Simulation summary

Calculations on the gas-phase dissociative ionization e⁻ + GaMe(SH) → GaMe + SH⁺ + 2 e⁻ with PBE0-D3(BJ)//ωB97X-D3(BJ) (remark: not checked against measurements) yield a thermochemical threshold energy at 0 K of 12.49 eV.
Calculations on the gas-phase ion-pair formation e⁻ + Rh(acac)(C2H4)2 → Rh(C2H4)2⁺ + acac⁻ + e⁻ (acac: acetylacetonato) with r²SCAN-D4//ωB97X-D3(BJ) (remark: not checked against measurements; a ground state's spin is unsure) yield a thermochemical threshold energy at 0 K of 7.99 eV.
With CCSD(T)//ωB97X-D3(BJ), we obtain for the gas-phase dissociative ionization e⁻ + AlMe3(NH3) → AlMe2(NH3) + CH3⁺ + 2 e⁻ (remark: not checked against measurements) a thermochemical threshold energy at 0 K of 13.47 eV.
With B2GP-PLYP-D3(BJ)//ωB97X-D3(BJ), we obtain for the gas-phase dissociative electron attachment e⁻ + MoO2Cl(OiPr) → MoO2(OiPr)⁻ + Cl (remark: not checked against measurements) a thermochemical threshold energy at 0 K of 2.78 eV.
With PBE0-D3(BJ)//ωB97X-D3(BJ), we obtain for the gas-phase ion-pair formation e⁻ + Rh(acac)(cod) → Rh(cod)⁺ + acac⁻ + e⁻ (acac: acetylacetonato, cod: 1,5-cyclooctadiene) (remark: not checked against measurements) a thermochemical threshold energy at 0 K of 7.45 eV.
With r²SCAN-D4//ωB97X-D3(BJ), we obtain for the gas-phase reaction e + FeBr(CO) → CO⁺ + FeBr + 2e (remark: not checked against measurements; a ground state's spin is unsure) a thermochemical threshold energy at 0 K of 15.99 eV.
Calculations on the gas-phase dissociative ionization e⁻ + Sn(NHMe)(NEtMe) → Sn(NHMe)⁺ + NEtMe + 2 e⁻ with PBE0-D3(BJ)//ωB97X-D3(BJ) (remark: not checked against measurements) yield a thermochemical threshold energy at 0 K of 9.00 eV.
With B2GP-PLYP-D3(BJ)//ωB97X-D3(BJ), we obtain for the O-loss channel forming TaBr2⁻ in DEA to gaseous TaOBr2 (remark: not checked against measurements; a ground state's spin is unsure) a thermochemical threshold energy at 0 K of 6.57 eV.
With CCSD(T)//ωB97X-D3(BJ), we obtain for the MoCl3 + S⁻ channel of DEA to gaseous MoSCl3 (remark: not checked against measurements; some of this molecule's thresholds have a large triples correction) a thermochemical threshold energy at 0 K of 2.08 eV.
Calculations on the gas-phase dissociative electron attachment e⁻ + IrO2 → IrO⁻ + O with CCSD(T)//ωB97X-D3(BJ) (remark: not checked against measurements; some of this molecule's thresholds have a large triples correction) yield a thermochemical threshold energy at 0 K of 3.54 eV.
Calculations on the gas-phase dissociative ionization e⁻ + SiMe2(NMe2) → SiMe2 + NMe2⁺ + 2 e⁻ with r²SCAN-D4//ωB97X-D3(BJ) (remark: not checked against measurements; a ground state's spin is unsure; the ion is taken intact, though it has a lower isomer) yield a thermochemical threshold energy at 0 K of 11.59 eV.
With ωB97M-V//ωB97X-D3(BJ), we obtain for the gas-phase dissociative ionization e⁻ + Ni(C2Me2)(CO)2 → Ni(C2Me2)(CO) + CO⁺ + 2 e⁻ (C2Me2: 2-butyne) (remark: not checked against measurements) a thermochemical threshold energy at 0 K of 15.73 eV.
Calculations on the gas-phase dissociative ionization e⁻ + InH2(OiPr) → InH2⁺ + OiPr + 2 e⁻ with r²SCAN-D4//ωB97X-D3(BJ) (remark: not checked against measurements) yield a thermochemical threshold energy at 0 K of 10.00 eV.
Calculations on the gas-phase dissociative ionization e⁻ + CuCl(py) → Cu(py) + Cl⁺ + 2 e⁻ (py: pyridine) with ωB97M-V//ωB97X-D3(BJ) (remark: not checked against measurements) yield a thermochemical threshold energy at 0 K of 18.05 eV.
With ωB97M-V//ωB97X-D3(BJ), we obtain for the H-loss channel forming InHI⁻ in DEA to gaseous InH2I (remark: not checked against measurements) a thermochemical threshold energy at 0 K of 0.58 eV.
Calculations on the gas-phase dissociative ionization e⁻ + V(SH)4 → V(SH)3 + SH⁺ + 2 e⁻ with B2GP-PLYP-D3(BJ)//ωB97X-D3(BJ) (remark: not checked against measurements) yield a thermochemical threshold energy at 0 K of 13.36 eV.
Calculations on the gas-phase dissociative electron attachment e⁻ + SiI(OMe)2 → Si(OMe)2 + I⁻ with B2GP-PLYP-D3(BJ)//ωB97X-D3(BJ) (remark: not checked against measurements) yield a thermochemical threshold energy at 0 K of -1.56 eV.
Calculations on the gas-phase dissociative ionization e⁻ + GaMe(OAc) → GaMe⁺ + OAc + 2 e⁻ with CCSD(T)//ωB97X-D3(BJ) (remark: not checked against measurements) yield a thermochemical threshold energy at 0 K of 11.03 eV.
With CCSD(T)//ωB97X-D3(BJ), we obtain for the GeFCl + F⁻ channel of DEA to gaseous GeF2Cl (remark: not checked against measurements) a thermochemical threshold energy at 0 K of -0.30 eV.
With ωB97M-V//ωB97X-D3(BJ), we obtain for the dissociative (e,2e) reaction of gas-phase CuF2 leading to neutral CuF and the F⁺ ion (remark: not checked against measurements) a thermochemical threshold energy at 0 K of 21.18 eV.
With B2GP-PLYP-D3(BJ)//ωB97X-D3(BJ), we obtain for the gas-phase ion-pair formation e⁻ + SnH(CF3) → Sn(CF3)⁺ + H⁻ + e⁻ (remark: not checked against measurements) a thermochemical threshold energy at 0 K of 9.68 eV.
Calculations on the gas-phase dissociative electron attachment e⁻ + Ge2 → Ge⁻ + Ge (parent molecule: digermanium) with ωB97M-V//ωB97X-D3(BJ) (remark: not checked against measurements; an atom's spin-orbit lowering may be too small) yield a thermochemical threshold energy at 0 K of 1.44 eV.
Calculations on the gas-phase ion-pair formation e⁻ + GaMe2(NHtBu) → GaMe2⁻ + NHtBu⁺ (rearranged) + e⁻ with B2GP-PLYP-D3(BJ)//ωB97X-D3(BJ) (remark: not checked against measurements) yield a thermochemical threshold energy at 0 K of 7.74 eV.
Calculations on O-atom loss on electron ionization of gaseous SeOF (products: SeF⁺ + O + 2 e⁻) with ωB97M-V//ωB97X-D3(BJ) (remark: not checked against measurements) yield a thermochemical threshold energy at 0 K of 14.06 eV.
Calculations on the gas-phase dissociative electron attachment e⁻ + dmp → CH2NMe2⁻ + C2H4 (parent molecule: 3-dimethylaminopropyl radical) with ωB97M-V//ωB97X-D3(BJ) (remark: not checked against measurements) yield a thermochemical threshold energy at 0 K of 0.92 eV.
Calculations on the gas-phase dissociative ionization e⁻ + AlH2(OSiMe3) → AlH(OSiMe3)⁺ (rearranged) + H + 2 e⁻ with ωB97M-V//ωB97X-D3(BJ) (remark: not checked against measurements) yield a thermochemical threshold energy at 0 K of 9.96 eV.
Calculations on the gas-phase dissociative electron attachment e⁻ + Ni(CO)3(CNMe) → Ni(CO)2(CNMe)⁻ + CO (CNMe: methyl isocyanide) with PBE0-D3(BJ)//ωB97X-D3(BJ) (remark: not checked against measurements) yield a thermochemical threshold energy at 0 K of 0.43 eV.
With PBE0-D3(BJ)//ωB97X-D3(BJ), we obtain for the NH2 + Cl⁻ channel of DEA to gaseous NH2Cl (remark: not checked against measurements) a thermochemical threshold energy at 0 K of -0.96 eV.
With CCSD(T)//ωB97X-D3(BJ), we obtain for gas-phase formation of the bare Li⁺ ion via e⁻ + Li(OH) → Li⁺ + OH + 2e⁻ (remark: not checked against measurements) a thermochemical threshold energy at 0 K of 9.80 eV.
With CCSD(T)//ωB97X-D3(BJ), we obtain for the gas-phase dissociative electron attachment e⁻ + PH2(NHtBu) → PH(NHtBu) + H⁻ (remark: not checked against measurements) a thermochemical threshold energy at 0 K of 2.46 eV.
Calculations on the gas-phase dissociative ionization e⁻ + InMeCl2 → InMeCl + Cl⁺ + 2 e⁻ with PBE0-D3(BJ)//ωB97X-D3(BJ) (remark: not checked against measurements) yield a thermochemical threshold energy at 0 K of 16.85 eV.
With ωB97M-V//ωB97X-D3(BJ), we obtain for the gas-phase dissociative ionization e⁻ + CuCl(NCMe) → Cu(NCMe) + Cl⁺ + 2 e⁻ (NCMe: acetonitrile) (remark: not checked against measurements) a thermochemical threshold energy at 0 K of 18.10 eV.